a-InGaZnO$_4$ obtained at a quenching rate of 3 K ps⁻¹, O atom (bonded to 1 In and 2 Ga; 3.19 Å from the defect) at an O vacancy holding one H (charge -1; as H on metal; the missing O was bonded to 1 Ga and 2 Zn; nearest metals Ga at 1.8 Å, Zn at 2.0 Å, Zn at 2.7 Å, Ga at 3.0 Å and Ga at 3.3 Å) by r2SCAN (remark: not checked against measurements; a learned potential made the glass; metals trap two of the electrons, and in HSE06 such forms are almost never as stable as charge +1; includes a lasting rearrangement of the glass; without the cell's charged background, about 0.2 eV higher per unit of positive charge; with the core hole its sign may differ) -> initial-state O 1s core-level shift (CLS) from the mean O binding energy in the defect-free film 0.06 eV, initial-state chemical shift of the O 1s XPS binding energy from the same atom's defect-free value -0.22 eV